Simulation summary

| crystal | space group | functional | result |
|---|---|---|---|
| ScFe5 | F-43m | r2SCAN | avg. Bader charge (Sc) 1.52 e; avg. Bader charge (Fe) -0.30 e |
| monoclinic Ba2O6PdU | C2/m | r2SCAN | avg. Bader charge (Ba) 1.61 e; avg. Bader charge (Pd) 0.91 e; avg. Bader charge (U) 2.90 e; avg. Bader charge (O) -1.17 e |
| trigonal Br3CsRb2 | P-3m1 | r²SCAN+rVV10 | avg. Bader charge (Cs) 0.83 e; avg. Bader charge (Rb) 0.84 e; avg. Bader charge (Br) -0.84 e |
| tetragonal AlCuGaO4 | P4122 | r²SCAN+U | avg. Bader charge (Cu) 1.24 e; avg. Bader charge (Ga) 1.94 e; avg. Bader charge (Al) 2.59 e; avg. Bader charge (O) -1.44 e |
| MgGaAl | Pnma | r2SCAN | avg. Bader charge (Mg) 1.55 e; avg. Bader charge (Ga) -2.52 e; avg. Bader charge (Al) 0.96 e |
| cubic Al2CV3 | P4132 | r2SCAN | avg. Bader charge (V) 0.77 e; avg. Bader charge (C) -1.83 e |
| monoclinic AuLa2Sn | P21/m | r2SCAN | avg. Bader charge (La) 1.44 e; avg. Bader charge (Au) -1.50 e; avg. Bader charge (Sn) -1.38 e |
| tetragonal As2BiMnO8 | I-4m2 | r²SCAN+U | avg. Bader charge (Bi) 2.33 e; avg. Bader charge (Mn) 1.72 e; avg. Bader charge (As) 2.79 e; avg. Bader charge (O) -1.20 e |
| orthorhombic GeNSc4Sn | Cmcm | r2SCAN | avg. Bader charge (Sc) 1.54 e; avg. Bader charge (Sn) -2.07 e; avg. Bader charge (Ge) -2.12 e; avg. Bader charge (N) -1.99 e |
| orthorhombic H3NiO7STb | P212121 | r²SCAN+U | avg. Bader charge (Tb) 2.32 e; avg. Bader charge (Ni) 1.37 e; avg. Bader charge (H) 0.58 e; avg. Bader charge (S) 4.10 e; avg. Bader charge (O) -1.36 e |
| tetragonal Al3CNi9 | P4/mmm | r2SCAN | avg. Bader charge (Ni) -0.52 e; avg. Bader charge (Al) 1.89 e; avg. Bader charge (C) -0.99 e |
| Tutton salt Rb2Mg(SeO4)2·6H2O | - | r2SCAN | avg. Bader charge (Rb) 0.90 e; avg. Bader charge (Mg) 1.78 e; avg. Bader charge (H) 0.64 e; avg. Bader charge (Se) 2.95 e; avg. Bader charge (O) -1.22 e |
| Mg3CrPt12 | P4/mmm | r2SCAN | avg. Bader charge (Mg) 1.66 e; avg. Bader charge (Cr) 1.21 e; avg. Bader charge (Pt) -0.52 e |
| monoclinic NpS6Sc3 | P21/m | r2SCAN | avg. Bader charge (Sc) 1.88 e; avg. Bader charge (Np) 1.88 e; avg. Bader charge (S) -1.25 e |
| chalcopyrite As2CdSn | - | r²SCAN+rVV10 | avg. Bader charge (Cd) 0.56 e; avg. Bader charge (Sn) 0.84 e; avg. Bader charge (As) -0.70 e |
| trigonal C9H16O | P31 | r²SCAN+rVV10 | avg. Bader charge (C) 0.06 e; avg. Bader charge (H) 0.04 e; avg. Bader charge (O) -1.20 e |
| tetragonal Ag2O5S2Sc2Sr3 | I4/mmm | r2SCAN | avg. Bader charge (Ag) 0.31 e; avg. Bader charge (Sr) 1.58 e; avg. Bader charge (Sc) 2.03 e; avg. Bader charge (O) -1.45 e; avg. Bader charge (S) -1.09 e |
| cubic Br3IrLa3 | I4132 | r²SCAN+rVV10 | avg. Bader charge (La) 1.54 e; avg. Bader charge (Ir) -2.27 e; avg. Bader charge (Br) -0.78 e |
| tetragonal Ir9NiRh2 | P4/mmm | r2SCAN | avg. Bader charge (Ni) 0.42 e; avg. Bader charge (Rh) 0.17 e; avg. Bader charge (Ir) -0.09 e |
| tetragonal Bi8La4Ni3 | P-4m2 | r²SCAN+rVV10 | avg. Bader charge (La) 1.47 e; avg. Bader charge (Ni) -0.38 e; avg. Bader charge (Bi) -0.59 e |
| orthorhombic AgRb2Sb | Cmcm | r²SCAN+rVV10 | avg. Bader charge (Rb) 0.72 e; avg. Bader charge (Ag) -0.34 e; avg. Bader charge (Sb) -1.11 e |
| bcc Nb | - | r2SCAN | avg. Bader charge (Nb) 0.00 e |
| tetragonal Mg2Pd9Y | P4/mmm | r2SCAN | avg. Bader charge (Y) 1.74 e; avg. Bader charge (Mg) 1.62 e; avg. Bader charge (Pd) -0.55 e |
| orthorhombic Cr5Fe | Cmmm | r2SCAN | avg. Bader charge (Cr) 0.12 e; avg. Bader charge (Fe) -0.58 e |
| hexagonal InPd5 | P-62m | r2SCAN | avg. Bader charge (Pd) -0.17 e; avg. Bader charge (In) 0.87 e |
| cubic As2Au | Pa-3 | r2SCAN | avg. Bader charge (Au) -0.24 e; avg. Bader charge (As) 0.12 e |
| tetragonal CaIn6Ni | P4/mmm | r2SCAN | avg. Bader charge (Ca) 1.40 e; avg. Bader charge (Ni) -0.55 e; avg. Bader charge (In) -0.14 e |
| cubic BeIr2Ti | Fm-3m | r2SCAN | avg. Bader charge (Ti) 1.61 e; avg. Bader charge (Ir) -1.60 e; avg. Bader charge (Be) 1.59 e |
| orthorhombic Cu8Zr3 | Pnma | r2SCAN | avg. Bader charge (Zr) 1.50 e; avg. Bader charge (Cu) -0.56 e |
| tetragonal GdPt2Si2 | P4/nmm | r2SCAN | avg. Bader charge (Gd) 1.69 e; avg. Bader charge (Pt) -1.79 e; avg. Bader charge (Si) 0.94 e |
| tetragonal GeP4Y5 | I4/m | r2SCAN | avg. Bader charge (Y) 1.81 e; avg. Bader charge (Ge) -1.69 e; avg. Bader charge (P) -1.84 e |
| tetragonal CaPt4Sn3Sr2 | P-4m2 | r2SCAN | avg. Bader charge (Sr) 1.44 e; avg. Bader charge (Ca) 1.32 e; avg. Bader charge (Pt) -1.33 e; avg. Bader charge (Sn) 0.37 e |